Computed values

Compound, Space group, System, observed, Theory, Result
K4Sr(CN2)3, "Im-3m, cubic", -, -, r2SCAN+rVV10, formation energy from the elements -0.74 eV/atom
Ba2CaMgAl2F14, C2/c, -, -, DFT-r2SCAN, net spin moment 0.00 μ_B/atom
LiZnP, "F-43m, cubic", "gap: HSE06, wavelength: 589, thickness: 500", -, r2SCAN with independent particles and HSE06's gap, spread in the absorption edge across light polarizations 0.00 eV; linear absorption coefficient at a wavelength of 589 nm 0.00 per μm; theoretical maximum solar cell efficiency for a film 500 nm thick 6.8 %; ion-clamped dielectric constant within the independent-particle approximation (IPA) 8.41
Rh2Pb3, R-3c, -, -, DFT-r2SCAN, mean atomic volume 23.8 Å^3/atom
ferrocolumbite (FeNb2O6), -, -, -, r2SCAN+U, formation energy from the elements -2.72 eV/atom
PtAs2, "C2/c, monoclinic", -, "PtAs2 (sperrylite, Pa-3): density = 10.58 g/cm³ (natural crystal)", DFT-HSE06, "theoretical smallest direct band-gap energy E_g,dir 1.49 eV; theoretical density 9.56 g/cm3; E_hull (compound itself excluded from the hull) 153 meV/atom"
BiScO4, "P2/c, monoclinic", -, -, DFT-HSE06, theoretical band gap 2.58 eV
Y2SbO2, "I4/mmm, tetragonal", -, -, DFT-r2SCAN, theoretical density 5.61 g/cm3; E_hull (compound itself excluded from the hull) -20 meV/atom; cohesive energy per atom 6.27 eV/atom; electronic DOS g(E_F) 0.13 per eV per atom